Computed values

## the gas-phase silylation Ir(acac)(cod) + SiHCl3 → Ir(SiCl3)(cod) + Hacac, Hacac: acetylacetone (enol), acac: acetylacetonate, cod: 1,5-cyclooctadiene
r²SCAN-D4//ωB97X-D3(BJ) results
remark: not checked against measurements
ΔH_TS (298 K, singlet, step 1 of 2, vs. separated reactants): 16.2 kJ/mol

## the gas-phase ligand exchange Ir(CH2CHCHCH2)Cp + AlCl3 → Ir(CH2CHCHCH2)Cl + AlCpCl2
ωB97M-V//ωB97X-D3(BJ) results
remark: not checked against measurements
ΔH_TS (298 K, singlet, step 1 of 2, vs. separated reactants): 20.3 kJ/mol

## gas-phase silylation Ir(hfac)(CO)2 + Si2H6 → Ir(SiH3)(CO)2 + SiH3OC(CF3)(CHC(CF3)(O)), hfac: hexafluoroacetylacetonate
PBE0-D3(BJ)//ωB97X-D3(BJ) results
remark: not checked against measurements
ΔH_TS (298 K, singlet, step 1 of 2, vs. separated reactants): 68.5 kJ/mol

## ligand redistribution ReF₆(g) + BH₃(g) → ReHF₅(g) + BH₂F(g)
PBE0-D3(BJ)//ωB97X-D3(BJ) results
remark: not checked against measurements; strong spin-orbit coupling is left out
transition-state enthalpy at 298 K relative to the separated reactants, doublet path, step 1 of 2: 25.3 kJ/mol

## the gas-phase reaction Hf(CH3)2Cp2 + HOSiH2OSiH2OH → Hf(OSiH2OSiH2OH)(CH3)2Cp + CpH, path: direct proton transfer from the second OH; second reactant: a molecular model of a pair of neighbouring silanols; surface modeled: silica
PW6B95-D3(BJ)//ωB97X-D3(BJ) results
remark: not checked against measurements; part of the path wasn't followed, so the barrier may be higher
ΔH_TS (298 K, singlet, step 1 of 2, vs. separated reactants): 45.6 kJ/mol

## oxidative addition reaction CuI + N₂H₄ → Cu(NH₂)₂I in the gas phase
PW6B95-D3(BJ)//ωB97X-D3(BJ) results
remark: the same calculation in ωB97M-V missed its lab check on activation energies; spin-contaminated; part of the path wasn't followed, so the barrier may be higher
enthalpy of activation at 298 K measured from the separated reactants along the singlet path: 19.6 kJ/mol

## the gas-phase insertion RhCl3 + SiHCl → Rh(SiHCl2)Cl2
CCSD(T)//ωB97X-D3(BJ) results
remark: the same calculation in ωB97M-V missed its lab check on activation energies; a ground state's spin is unsure; its basis overbinds saddles with such heavy atoms, so the barrier is probably too low
ΔH_TS (298 K, singlet, step 2 of 2, vs. separated reactants): -372.0 kJ/mol

## the gas-phase ligand exchange BBr3 + AlI3 → BBr2I + AlBrI2
ωB97M-V//ωB97X-D3(BJ) results
remark: not checked against measurements
ΔH_TS (298 K, singlet, step 1 of 2, vs. separated reactants): -18.9 kJ/mol